{"formula": "MnAl", "case": "thin (100)-oriented layer, approximately 8 Å thick, indexed in the ordered unit cell, with Ga on the outermost Al sites", "xc": "r²SCAN", "remark": "doubtful", "work function [eV]": 4.58}
{"formula": "orthorhombic AgCuIn₄", "sg": "Fmmm", "case": "Zn-on-Cu substitution, site fraction 1/4", "xc": "HSE", "remark": "doubtful: the average over energy may be far from the value at the Fermi level itself, and can even change the other way", "density of states within about 0.4 eV of the Fermi level [states/eV per atom]": 0.298}
{"formula": "orthorhombic Hf₅Sb₃", "sg": "Fmmm", "case": "neutral Sb antisite on the Hf site (4-fold site), calculated in a cell of 32 atoms", "xc": "HSE", "density of states within about 0.4 eV of the Fermi level [states/eV per atom]": 0.337}
{"formula": "tetragonal V₃W₅", "sg": "P4/mmm", "case": "neutral vacancy on the W sublattice (next to 5 V and 9 W), calculated in a cell of 32 atoms", "xc": "GGA-PBEsol", "density of states within about 0.4 eV of the Fermi level [states/eV per atom]": 0.724}